{"compound": "Ti2GaAl3", "space_group": "R-3m", "method": "hybrid DFT (HSE06)", "bulk modulus B0 [GPa]": 122}
{"compound": "LaYFe₂CGe₂", "space_group": "Cm", "method": "PET-OMat-S (machine-learned potential)", "bulk modulus B0 [GPa]": 97}
{"compound": "Co₂Cu₃Fe₃", "space_group": "Pm", "method": "EAM (force field)", "bulk modulus B0 [GPa]": 135}
{"compound": "GaNbO₄", "space_group": "P1", "system": "P1 order with 65% unlike pairs", "method": "MACE-MPA-0 (machine-learned potential)", "bulk modulus B0 [GPa]": 133}
{"compound": "Ni9ZnP2", "space_group": "P4/mmm", "method": "DFT-PBEsol", "bulk modulus B0 [GPa]": 224}
{"compound": "Sc₅AsTe₄", "space_group": "Immm", "method": "DFT-PBEsol", "bulk modulus B0 [GPa]": 73}
{"compound": "Sr₂Pd₃ZnGa₄", "space_group": "P4̄m2", "system": "on the lattice of Sr2Au3ZnGa4", "method": "DFT-PBEsol", "bulk modulus B0 [GPa]": 63}
{"compound": "LaCo12", "space_group": "I4/mmm", "method": "PET-OMat-S (machine-learned potential)", "bulk modulus B0 [GPa]": 141}
{"compound": "Sr₂AgAuBi₂", "space_group": "P4̄m2", "method": "PET-OMat-S (machine-learned potential)", "bulk modulus B0 [GPa]": 42}
{"compound": "CrAu₂", "space_group": "Pnma", "method": "DFT-PBEsol", "remark": "not the ground state", "bulk modulus B0 [GPa]": 141}
{"compound": "Nb₅W₄Mo", "space_group": "P4/mmm", "method": "DFT (r2SCAN)", "bulk modulus B0 [GPa]": 238}
{"compound": "NbMn₂Ga", "space_group": "Fm3̄m", "system": "on the lattice of MoMn2Ga", "method": "DFT (r2SCAN)", "bulk modulus B0 [GPa]": 124}